Calculated properties

MgZr2Sn (I4/mmm) by r²SCAN+SOC -> D(E) averaged from about 0.2 eV below to about 0.2 eV above E_F 0.558 states/eV per atom, average v_F 4.497 10⁵ m/s
In2LaRbCl6 (R3, no. 146) by TASK -> calculated E_g^dir 4.212 eV